Task: estimate the LDA result for ordered Mg$_{0.5}$Zn$_{0.5}$S$_{0.75}$Se$_{0.25}$ [P3m1, No. 156] (with the lattice vectors of Cd$_{2}$Zn$_{2}$S$_{3}$Se).
Answer: calculated minimum direct energy gap 1.560 eV

Task: estimate the GLLB-SC result for rock-salt CaS [Fm-3m] (at 0.5 GPa).
Answer: calculated minimum direct energy gap 5.451 eV
Measurements on CaS (Fm-3m) at ambient pressure find a smallest direct gap of 5.3 eV.

Q: What does HSE06@PBE give for Ge2SbBiTe5 [P3m1]?
A: The calculated minimum direct energy gap is 0.676 eV.

Q: What does LDA give for Ge1 Mg3 O4 [Cm, No. 8]?
A: The calculated minimum direct energy gap is 2.444 eV.